DFT results

We ran DD-PBE0 on HSE06 geometries on O incorporated on the N sublattice next to Ti incorporated on the Al sublattice in AlN (charge +1, spin 1/2, about Cs symmetry) and found that its summed spin population Σρ(Al) is 0.04 electrons, its summed spin population Σρ(N) is 0.04 electrons, its summed spin population Σρ(O) is 0.03 electrons and its summed spin population Σρ(Ti) is 0.89 electrons.
When C incorporated on the O sublattice next to the Cu interstitial in corundum (Al$_{2}$O$_{3}$) (charge 0, spin 1/2, about C1 symmetry) is calculated with r²SCAN on HSE06 geometries, the summed spin population Σρ(Al) is 0.05 electrons, the summed spin population Σρ(C) is 0.33 electrons, the summed spin population Σρ(Cu) is 0.39 electrons and the summed spin population Σρ(O) is 0.22 electrons.
We ran r²SCAN on HSE06 geometries on Al incorporated on the Si sublattice next to Cl incorporated on the C sublattice in 4H-SiC [P6$_{3}$mc] (4H polytype, charge -1, spin 1/2, on the hexagonal site of C and the quasi-cubic site of Si, about C1 symmetry) and found that its summed spin population Σρ(Al) is 0.00 electrons, its summed spin population Σρ(C) is 0.29 electrons, its summed spin population Σρ(Cl) is 0.02 electrons and its summed spin population Σρ(Si) is 0.69 electrons.
We ran HSE06 hybrid DFT on Al incorporated on the Hf sublattice next to Ti incorporated on the Hf sublattice in ZrHfO$_{4}$ [Pc] (polar orthorhombic phase, Hf and Zr in alternate (001) planes, charge -2, spin 1/2, about C1 symmetry) and found that its summed spin population Σρ(Al) is 0.00 electrons, its summed spin population Σρ(Hf) is 0.01 electrons, its summed spin population Σρ(O) is 0.08 electrons, its summed spin population Σρ(Ti) is 0.90 electrons and its summed spin population Σρ(Zr) is 0.01 electrons.